formula; symmetry; case; theory; remark; magnetization M [Bohr magnetons per atom]
Rh₄Co₂Al₃Pt₃; Cmmm, #65; superlattice with 2/2 periodicity; PBEsol; -; 0.29
Fe₃Ni₃C₂; P321, #150; superlattice with 1/1 periodicity; r2SCAN; -; 0.93
MnMoIr₆; P-6m2, #187; superlattice with 1/1 periodicity; LDA; -; 0.28
MnPd₄Cu₃; P4/mmm, #123; -; PBEsol+SOC; -; 0.57
VFeNiPt; P4/mmm; 2 + 2 superlattice; PBEsol; doubtful; 0.22
CoNiSi₂; Pmm2, #25; superlattice with 1/1 periodicity; r2SCAN; -; 0.11
MnCuCo₄Sn₂; P4/mmm, #123; superlattice with 2/2 periodicity; HSE03; doubtful: it relaxed to a cell whose proportions differ from the given one's by over 8%; 1.34
CoAgCu₄; C2/m, #12; superlattice with 2/2 periodicity; HSE06; -; 0.33
TaMnNi2; I4/mmm; -; MS-B86bl; -; 0.67
Rh₆CoNi; P4/mmm, #123; superlattice with 1/1 periodicity; TM; -; 0.63
MnSeTe; -; sheet, two layers, parallel, Se over Te; PBEsol; -; 0.98
Sr2FeCuO4; C2/m; 2 + 2 superlattice; r2SCAN; not the ground state; 0.38
CoNiSn; Cmcm, #63; -; r2SCAN; -; 0.48
RuPtCoNi₂Al₃; R3m, #160; superlattice with 1/1 periodicity; HSE06; -; 0.52
Er₂B₃C₂; Cmmm, #65; -; HSE06; -; 0.89
NpAlGa; P6/mmm, #191; superlattice with 1/1 periodicity; PBEsol; -; 1.19